First-principles data

Task: estimate the PBEsol result for the (100) surface plane of tetragonal Ta<sub>5</sub>Mo<sub>4</sub> [I4/mmm, #139] (4.8 Å slab).
Answer: work function 3.8 eV

Task: estimate the r2SCAN result for the (111) surface plane of cubic YbPt<sub>3</sub> [Pm-3m, #221] (7.0 Å slab).
Answer: work function 4.3 eV

Task: estimate the r2SCAN+rVV10 result for the (010) surface plane of orthorhombic V<sub>2</sub>FePt<sub>3</sub> [Cmmm, #65] (11.3 Å slab) (remark: not the ground state; doubtful: the cells may be in different spin or electronic states, so their differences needn't come from the stated change).
Answer: work function 4.6 eV

Q: What does PBEsol give for the (001) surface of alpha-Sr2VO4 [I4/mmm] (6.3 Å film)?
A: The work function is 1.8 eV.

Q: What does vdW-DF-cx give for an ultrathin sheet of monoclinic Hf<sub>2</sub>Ti<sub>2</sub>Se<sub>5</sub>Te<sub>3</sub> [Pm, #6] (number of layers: 3)?
A: The work function is 5.1 eV.

Q: What does LDA give for a (10-10) film of Ca2MgIn6 (about 11 Å thick (on the ordered crystal's own axes), with Ga for the outermost In)?
A: The work function is 3.6 eV.

Task: estimate the r2SCAN+SOC result for the (100) surface plane of orthorhombic CaPdBi [Pnma, #62] (7.4 Å slab).
Answer: work function 3.9 eV

Q: What does vdW-DF-C09 give for the (100) surface plane of tetragonal BaMgCu [P4/nmm, #129] (10.8 Å slab)?
A: The work function is 2.0 eV.